{"formula": "triclinic Sc3MoN4", "sg": "P-1, no. 2", "xc": "r2SCANh", "formation energy per atom [eV per atom]": -1.80}
{"formula": "Lu2Mo4O15", "sg": "P21/c", "xc": "DFT (r2SCAN)", "formation energy per atom [eV per atom]": -2.58}
{"formula": "orthorhombic CuS2", "sg": "Pnnm, no. 58", "xc": "r2SCAN+rVV10", "formation energy per atom [eV per atom]": -0.21}
{"formula": "trigonal Ga2SeS", "sg": "P3m1, no. 156", "xc": "vdW-DF-cx", "formation energy per atom [eV per atom]": -0.42}
{"formula": "Mg2PdIn", "sg": "F-43m", "xc": "DFT (r2SCAN)", "formation energy per atom [eV per atom]": -0.40}
{"formula": "trigonal HgSnTeO6", "sg": "P-31c, no. 163", "xc": "DFT (r2SCAN)", "formation energy per atom [eV per atom]": -1.18}
{"formula": "cubic Nd3BiO6", "sg": "Ia-3, no. 206", "xc": "DFT (r2SCAN)", "formation energy per atom [eV per atom]": -3.03}
{"formula": "AcMg4Tl2", "sg": "P42/mnm", "xc": "DFT (r2SCAN)", "formation energy per atom [eV per atom]": -0.25}
{"formula": "In3Se2S2", "sg": "R-3m", "xc": "DFT (r2SCAN)", "formation energy per atom [eV per atom]": -0.66}
{"formula": "monoclinic SnS2", "sg": "P21/c, no. 14", "xc": "r2SCAN+rVV10", "formation energy per atom [eV per atom]": -0.39, "experiment": "SnS2 (berndtite, P-3m1): formation enthalpy -40 kcal/mol"}
{"formula": "ullmannite-type BiIrSe", "xc": "r2SCAN+rVV10", "formation energy per atom [eV per atom]": -0.33}
{"formula": "monoclinic SrCoRuO5", "sg": "P21/c, no. 14", "xc": "DFT (r2SCAN)", "formation energy per atom [eV per atom]": -1.72}